Computed values

monoclinic CoFeW4B4 (space group C2/m, #12) was studied in MACE-MPA-0 (machine-learned potential), where its bulk modulus B_0 equals 390 GPa.